{"formula": "bare (110) face of molybdenum", "case": "MoOCl4 adsorbed on a full inhibitor layer of pyridine (bound by pyridine → C5H4N* + ½ H2; 4.6 per nm²), surface cell area 1.54 nm²", "xc": "r2SCAN+rVV10", "remark": "the adsorbed precursor is ionized, so this holds only at about one per cell", "d(Mo_mol···H_inh), shortest [Å]": 3.03, "vertical position of the precursor's Mo atom relative to the topmost non-hydrogen atom of the unperturbed layer, positive above [Å]": 1.8, "q_Bader of the adsorbed molecule [e]": -0.91}